Crystal	Space group	System	Functional	Work function φ [eV]
Al4NiRh2	R-3m	(11-20) face, 10.3 Å slab	DFT (PBEsol)	4.79